Simulation summary

B solute at the Σ13 (510)/[001] symmetrical tilt grain boundary of bcc W, areal solute density 1/0.77 nm⁻² by RPBE (remark: the same calculation in r2SCAN missed its lab check) => E_seg at the most stable segregation site, relative to an interstitial site in bulk W (negative if bound) -4.37 eV